DFT results

When slip by 1/3[1-100] on (0001) in AlN [P63mc] (in the glide set) is calculated with r²SCAN, the slip vector magnitude is 1.794 Å.

We ran r²SCAN on slip by 1/3[1-100] on the (0001) plane in ruthenium [P6₃/mmc] (3% out-of-plane compression, with work against the resulting constant stress counted in the energy) and found that its slip vector magnitude is 1.561 Å.

We ran r²SCAN on slip by 1/6[11-2] on the (111) plane in scandium trialuminide [Pm-3m] (interlayer gap 2.38 Å at the cut, equibiaxial compressive strain of 2% within the slip plane) and found that its slip vector magnitude is 1.635 Å.

When slip by 1/2[1-10] on the (111) plane in cadmium telluride [F-43m] (shuffle set, 2% biaxial tensile strain in the slip plane) is calculated with r²SCAN, the slip vector magnitude is 4.730 Å.

When slip by 1/2[1-10] on the (111) plane in gallium antimonide [F-43m] (shuffle plane, 2% in-plane biaxial compression) is calculated with r²SCAN, the slip vector magnitude is 4.250 Å.